First-principles data

## Ba₂ZnAsBi (P2₁/m), biaxially strained by -3% in the (010) plane
PET-MAD-S 1.6 (machine-learned potential) results
energy relative to the unstrained structure: 11.20 meV/atom
mean in-plane normal stress in the tension-positive convention: -1.683 GPa

## MgCdHg₂Se₄ (P3m1), -3% biaxial (0001) strain at constant perpendicular cell length
GGA-PBEsol results
energy relative to the unstrained structure: 19.83 meV/atom
mean in-plane normal stress in the tension-positive convention: -3.865 GPa